- MgCu3 (I4/mmm, #139): r2SCAN ε_1 at 633 nm -14, imaginary part of the dielectric function at 633 nm 3.4
- Zr2TaZn6 (P6/mmm, #191): r2SCAN L* 76, a* coordinate in CIELAB color space 2, b* value 4, CIELAB chroma C* 5
- Rb3Na2AgF9 (C2/m, #12): HSE06 theoretical smallest direct gap 0.30 eV
- Ba4SrRu3O12 (P63mc): r2SCAN magnetic moment per atom 0.1 μB/atom